Computed values

crystal, system, functional, Ti-Cl distance (bond that the reaction breaks) [Å], Ti-Cl Mayer bond order (bond that the reaction breaks), Ti-Si distance (bond that the reaction forms) [Å], Ti-Si Mayer bond order (bond that the reaction forms), Si-Cl distance (bond that the reaction forms) [Å], Si-Cl Mayer bond order (bond that the reaction forms)
pre-reactive complex in the gas-phase insertion reaction of Ti(CH₃)Cl₃ with SiCl₂ to give Ti(SiCl₃)(CH₃)Cl₂, singlet state, ωB97X-D3(BJ), 2.61, 0.41, 3.17, 0.05, 2.21, 0.86